First-principles data

PBEsol+DMFT predicts that Cr2N (Pbcn) has a largest lasting magnetic moment of any d shell in the paramagnetic regime of 0.473 μ_B, a largest instantaneous d-shell magnetic moment of 2.048 μ_B and a m*/m_band of 1.538. DFT (r2SCAN) gives Nb4Au (Fmmm) (+2.4% uniaxial strain parallel to [001]) a maximum first-shell bond length around gold of 3.397 Å and a mean transverse strain ε_trans of -0.803 %. optB88-vdW gives CsCl-type AgLa a mean Fermi speed of 4.475 10⁵ m/s, a Hill shear modulus of 17.51 GPa, an isotropic aggregate VS of 1.529 km/s and a θD from the mean sound velocity of 170.4 K. Experimentally, it has a Debye temperature of 125 K (cubic, calorimetric). PET-MAD-S 1.6 (machine-learned potential) predicts that Ti4InGaC2 (R-3m) has a bulk modulus B of 134 GPa. DFT (r2SCAN) gives ZrPt2Cu (I4/mmm) a DOS within ~0.2 eV of EF of 0.381 states/eV per atom and a mean Fermi speed of 5.652 10⁵ m/s. MS1 gives MgSc2O4 (Cmce) a calculated E_gap of 3.9 eV. DFT (r2SCAN) gives K2TaSBr5 (I4mm) (remark: doubtful) an electron effective mass of 1.19 m₀. mBEEF predicts that ScFeCo (Imma) has a magnetic moment per atom of 1.0 μB per atom.